DFT results

| formula | space group | functional | result |
|---|---|---|---|
| LaMn4Si2 | P4_2/mnm | DFT (r2SCAN) | states at the Fermi level 0.42 per eV per atom |
| YbCoIn5 | P4/mmm | DFT (r2SCAN) | colour CIELAB (L*) 85; colour CIELAB (a*) -1; colour CIELAB (b*) 2; colour CIELAB (C*) 2 |